Computed values

According to r2SCAN+rVV10, NbRuCoAg (Pmmm) has a D(E) averaged from about 0.4 eV below to about 0.4 eV above EF of 0.544 states/eV per atom, a spin polarization around the Fermi energy of -18.21 % and a max. atomic spin moment ms of 1.447 μ_B. At the HSEsol level, Ni3B (Cmcm) shows a D(E) averaged from about 0.4 eV below to about 0.4 eV above EF of 0.378 states/eV per atom. At the BLYP level, In_Al in LaPd2Al3 (P6/mmm) (dopant: In, 5.56%) shows a D(E) averaged from about 0.4 eV below to about 0.4 eV above EF of 0.475 states/eV per atom. According to N12, a (101)-oriented UCuSb2 surface (P4/nmm) (11.7 Å thick layer) has an electron work function of 4.05 eV. According to r2SCAN, Cu_Au (q = 0) (site 3 of 3) in MnAu5Cu2 (Pbam) (32 atoms per supercell) has an average nearest-neighbor outward relaxation at the defect site of -0.058 Å and a largest displacement magnitude among host-lattice atoms of 0.123 Å. At the EAM (force field) level, PdAuAgCu (P4mm) (remark: doubtful: it relaxed to a cell whose proportions differ from the given one's by over 8%) shows an elastic stiffness c44 of 58.62 GPa, a Poisson's ratio (Voigt–Reuss–Hill average) of 0.374, an isotropic aggregate VP of 3.840 km/s, a speed of sound (shear waves, polycrystal) of 1.720 km/s and a Debye temperature from elastic constants of 233.5 K. According to PBEsol, Sn_Si (next to 4 Ge, 1 Mo, 1 Si and 4 W) in ordered W0.5Mo0.5Ge0.5Si1.5 (P4mm) (1/12 substitution) has a D(E) averaged from about 0.4 eV below to about 0.4 eV above EF of 0.175 states/eV per atom. At the TM level, Pb_In in Mg6InSn (P4/mmm) (1/8 substitution) (remark: doubtful: it includes the strain energy of another functional's geometry) shows an energy of substitution of 0.19 eV. According to AM05, P_Se in KCuSe (P6_3/mmc) (1/8 substitution) (remark: doubtful) has a net spin magnetic moment per cell of 0.243 μ_B and a max. atomic spin moment ms of 0.032 μ_B. According to r2SCAN, As_Se (site 4 of 5) in Ge7SSe5Te (Cm) (1/15 substitution) (remark: doubtful: it relaxed to a cell whose proportions differ from the given one's by over 8%) has a calculated widest DOS gap near the Fermi level EF of 0.417 eV and a calculated ε(lowest unoccupied) − ε(highest occupied) of 0.000 eV. At the PBEsol level, S substituting for C in Mo2GaC MAX phase (P63/mmc) (1 in 8) shows a D(E) averaged from about 0.4 eV below to about 0.4 eV above EF of 0.579 states/eV per atom. According to r2SCAN, the (110) surface of ScZrRuIr (F-43m) (9.1 Å film) has an electron work function of 4.23 eV. According to r2SCAN, La_Y in YAuSi (P6_3mc) (1/8 substitution) has an energy of substitution of 0.10 eV. At the r2SCAN level, a neutral S vacancy (next to 1 Hf and 2 V) in a sheet of HfVS2Se2 (36-atom cell, from the pure elements) (remark: doubtful: it includes the strain energy of another functional's geometry) shows a formation enthalpy of 1.32 eV. According to HSE06, a (110)-oriented HfTiCu surface (I4mm) (6.4 Å thick layer) has an electron work function of 3.92 eV. According to MACE-MPA-0 (machine-learned potential), Al_Au (q = 0) (12-fold site) in Au3Al2 (R-3m) (35-atom supercell, Au-rich conditions) has a formation enthalpy of 0.76 eV. At the r2SCAN+rVV10 level, Cu_Mn (q = 0) in Y2MnCuC (P4/mmm) (30 atoms per supercell) (remark: not the ground state) shows a D(E) averaged from about 0.4 eV below to about 0.4 eV above EF of 0.519 states/eV per atom, a spin polarization around the Fermi energy of -3.77 %, a net spin magnetic moment per cell of 12.96 μ_B and a max. atomic spin moment ms of 3.049 μ_B. According to PBEsol, P_S in Hg3SSeTe (Imm2) (1/5 substitution) (remark: doubtful) has a net spin magnetic moment per cell of 0.406 μ_B and a max. atomic spin moment ms of 0.059 μ_B. At the r2SCAN level, the (001) surface of CdHgTe2 (Pnma) (18.0 Å film) shows a calculated bandgap energy of 1.18 eV. At the LC-ωPBE level, thortveitite-type Zn2V2O7 shows an optical absorption threshold at 10 per micron of 8.801 eV, a reflectivity at 589 nm of 8.428 %, a refractive index at 589 nm of 1.818, an extinction coefficient k at 589 nm of 0.000, a refractive index at 193 nm of 2.019 and an extinction coefficient k at 193 nm of 0.000. At the r2SCAN level, Ta4ZnC2P (P-6m2) shows a lattice parameter a of 3.214 Å and a cell length c of 12.44 Å. At the PET-OMat-S (machine-learned potential) level, Zn2Al2InMnS8 (C2/m) shows a cell volume per atom of 19.2 Å3/atom. According to r2SCAN, Sn_Pd (q = 0) (site 4 of 5) in Pd12Sn3Bi (P4/mmm) (32 atoms per supercell) has an average nearest-neighbor outward relaxation at the defect site of 0.050 Å and a largest displacement magnitude among host-lattice atoms of 0.249 Å. According to HISS, S_Cl in elpasolite Cs2NaYCl6 (1/24 substitution) (remark: doubtful: the run may have ended in a false, metastable or unconverged electronic or spin state) has a calculated widest DOS gap near the Fermi level EF of 4.747 eV and a calculated ε(lowest unoccupied) − ε(highest occupied) of 0.000 eV. According to r2SCAN, a (100) thin film of Mn2Ga5 (around 9 Å in thickness) has a D(E) averaged from about 0.2 eV below to about 0.2 eV above EF of 0.477 states/eV per atom, a spin polarization around the Fermi energy of -17.59 % and a max. atomic spin moment ms of 3.655 μ_B. According to EAM (force field), a (110)-oriented MoFe2Al surface (Fm-3m) (10.2 Å thick layer) (remark: not the ground state) has a γ_surf of 1.61 J m-2. At the r2SCAN level, Al_Zn (next to 1 Ge and 4 Zn) in Sr2Zn5Ge3 (Cmm2) (1/15 substitution) shows a lattice parameter a of 6.083 Å, a lattice parameter b of 6.092 Å, a cell length c of 10.82 Å, a ⟨d⟩ from the doped site to its 5 NNs of 2.595 Å and a relative change in volume per atom of 0.533 %. According to r2SCAN, Sr_Gd (q = 0) in double perovskite Sr2GdRuO6 (40 atoms per supercell) (remark: not the ground state) has a net spin magnetic moment per cell of 32 μ_B and a max. atomic spin moment ms of 6.903 μ_B. At the HSE06 level, MgPt7Sb2P2 (C2/m) shows a D(E) averaged from about 0.4 eV below to about 0.4 eV above EF of 0.326 states/eV per atom. At the HSE03 level, a (110)-oriented Zr2NbBi surface (P4/mmm) (12.9 Å thick layer) shows a D(E) averaged from about 0.2 eV below to about 0.2 eV above EF of 0.626 states/eV per atom. According to PBEsol, IrPt11Pd8Si10 (C2) has a D(E) averaged from about 0.4 eV below to about 0.4 eV above EF of 0.371 states/eV per atom. According to r2SCAN, a (101)-oriented Hf2Au3 surface (P4/nmm) (10.2 Å thick layer) has a calculated bandgap energy of 0.00 eV.